Computed values

La at the coincidence interface of Mo(001) with TiN(001), one solute atom per 0.79 nm², matched at 8:9 surface cells, rotated by 45°, TiN strained by -0.7% and -0.7% by r2SCAN meta-GGA (remark: this method missed its lab check; an idealized interface, with no sites tried inside the TiN) → Δ(2γ_int) per solute atom in the Rice-Wang model, solute on the Mo fracture surface (negative = embrittling) -2.38 eV, change in work of separation per area for cleavage that leaves the solute on molybdenum -0.48 J/m2
interstitial O at the Σ11 symmetric tilt grain boundary (113)[1-10] in NiSi$_2$ with the fluorite (CaF2) structure, one impurity atom per 0.72 nm² by DFT (PBEsol) (remark: not checked against measurements; it's nearly two separate defects in one place; the fracture surfaces are metastable; the cut leaves faces that lie above the crystal's plain ones) → Rice-Wang change in work of separation per solute atom, solute left in its as-cleaved position (negative if embrittling) 1.14 eV
Pd at the Σ13 (431)[-111] symmetric tilt grain boundary in bcc Mo, one solute atom per 1.01 nm² by DFT (PBEsol) (remark: only its sign in r2SCAN was checked against measurements) → Rice-Wang ΔW$_{sep}$ per solute, most favorable free-surface site on either side of the fracture (< 0 embrittling) -0.76 eV
Ti substituting for Si at the coincidence interface of tetragonal WSi2(110) with Ti-terminated TiN(111), one solute per 0.71 nm² of interface, lattice-matched at 4:9 surface cells with a 0.2° twist, mismatch strain of 1.2% and 0.4% taken up by TiN by DFT (PBEsol) (remark: the same calculation in r2SCAN missed its lab check; an idealized interface, with no sites tried inside the TiN; the conductor would break within itself first) → Rice-Wang change in work of separation per solute atom, solute on the WSi$_2$ fracture surface (negative if embrittling) -0.97 eV
Ni at the Ru/TiN coincidence phase boundary, (0001) plane of Ru against the N-terminated (111) plane of TiN, one solute per 1.01 nm² of interface, lattice-matched at 16:13 surface cells with a 13.9° twist, mismatch strain of 0.3% and 0.3% taken up by TiN by RPBE (remark: the same calculation in r2SCAN missed its lab check; an idealized interface, with no sites tried inside the TiN) → Rice-Wang change in work of separation per solute atom, solute on the TiN fracture surface (negative if embrittling) 0.26 eV
Ag replacing Cu at the coincidence-site interface joining the Al-terminated (001) face of θ-CuAl$_2$ to the (001) face of TiN, one solute per 0.72 nm² of interface, lattice-matched at 1:4 surface cells with a 0° twist, mismatch strain of 0.3% and 0.3% taken up by TiN by DFT (PBEsol) (remark: the same calculation in r2SCAN missed its lab check; an idealized interface, with no sites tried inside the TiN) → Rice-Wang change in work of separation per solute atom, solute on the TiN fracture surface (negative if embrittling) 2.41 eV
Ta at the fcc Ir Σ7 (321)[-111] symmetric tilt GB, one impurity atom per 0.83 nm² by DFT (PBEsol) (remark: only its sign in r2SCAN was checked against measurements) → Rice-Wang change in work of separation per solute atom, solute left in its as-cleaved position (negative if embrittling) 0.24 eV
In at the fcc Cu Σ9 (114)[1-10] symmetric tilt GB, one impurity atom per 1.08 nm² by DFT (PBEsol) (remark: only its sign in r2SCAN was checked against measurements) → Rice-Wang change in work of separation per solute atom, solute left in its as-cleaved position (negative if embrittling) -0.52 eV
Sb at the Cu(111)/TiN(111) coincidence interface with Ti-terminated TiN, one solute per 0.66 nm² of interface, lattice-matched at 4:3 surface cells with a 30° twist, mismatch strain of -2.4% and -2.4% taken up by TiN by RPBE (remark: the same calculation in r2SCAN missed its lab check; an idealized interface, with no sites tried inside the TiN; the conductor would break within itself first) → Δ(2γ_int) per solute atom in the Rice-Wang model, solute on the Cu fracture surface (negative = embrittling) -0.97 eV
Ag at the fcc Rh Σ9 (221)[1-10] symmetric tilt GB, one impurity atom per 0.87 nm² by RPBE (remark: only its sign in r2SCAN was checked against measurements) → Rice-Wang ΔW$_{sep}$ per solute, most favorable free-surface site on either side of the fracture (< 0 embrittling) -1.11 eV
Sn at the Ir(111)/TiN(111) coincidence interface with N-terminated TiN, one solute per 1.02 nm² of interface, lattice-matched at 16:13 surface cells with a 13.9° twist, mismatch strain of 0.8% and 0.8% taken up by TiN by DFT (PBEsol) (remark: the same calculation in r2SCAN missed its lab check; an idealized interface, with no sites tried inside the TiN) → Rice-Wang change in work of separation per solute atom, solute on the TiN fracture surface (negative if embrittling) -0.96 eV
Mg on the Co sublattice at the coincidence-matched interface of Si-terminated CoSi$_2$(111) and bilayer graphene, one solute in every 1.10 nm², 3:7 surface cells coincident, 10.9° twist, graphene lattice strained by 0.1% and 0.1% by rev-vdW-DF2 (remark: the same calculation in r2SCAN missed its lab check; an idealized interface, with no sites tried inside the graphene) → W$_{sep}$(with solute) − W$_{sep}$(clean) per solute atom (Rice-Wang, solute on the graphene fracture surface) 2.11 eV
interfacial Mg in the Rh(111)/SiO$_2$(0001) coincidence interface (crystalline SiO$_2$, α-quartz structure, O-terminated), one solute per 0.81 nm² of interface, lattice-matched at 13:4 surface cells with a 13.9° twist, mismatch strain of -1.5% and -1.5% taken up by SiO$_2$ by RPBE (remark: the same calculation in r2SCAN missed its lab check; an idealized interface, with no sites tried inside the SiO2; a lower, rearranged form isn't counted; the fracture surfaces are metastable; the bare oxygen-rich face may have a lower form) → Δ(2γ_int) per solute atom in the Rice-Wang model, solute on the Rh fracture surface (negative = embrittling) 1.71 eV
C (interstitial) at the CoSi$_2$(111)∥Ti(0001) coincidence interface (CoSi$_2$ termination: Si), solute coverage 1 atom per 0.86 nm², 7:12 coincidence cell, 10.9° rotation, Ti strained -2.2% and -2.2% by DFT (PBEsol) (remark: the same calculation in r2SCAN missed its lab check; an idealized interface, with no sites tried inside the Ti; the partner has distorted; it's nearly two separate defects in one place; the fracture surfaces are metastable; the interface was relaxed in a higher electronic state; the conductor would break within itself first) → Rice-Wang change in work of separation per solute atom, solute on the CoSi$_2$ fracture surface (negative if embrittling) 3.24 eV
C at the Mo(110)/bilayer graphene coincidence interface, one solute in every 1.12 nm², 16:22 surface cells coincident, 6.2° twist, graphene lattice strained by -0.1% and -2.6% by RPBE+D4 (remark: the same calculation in r2SCAN missed its lab check; an idealized interface, with no sites tried inside the graphene; its dispersion energy is unsure; its electronic state is unsure) → Δ(2γ_int) per solute atom in the Rice-Wang model, solute on the Mo fracture surface (negative = embrittling) 0.00 eV
Mo→Ir substitution (Mo in place of Ir) at the Σ3 (112)[1-10] symmetric tilt GB in CsCl-structure IrAl, one impurity atom per 0.88 nm² by RPBE (remark: not checked against measurements) → Rice-Wang change in work of separation per solute atom, solute left in its as-cleaved position (negative if embrittling) 1.06 eV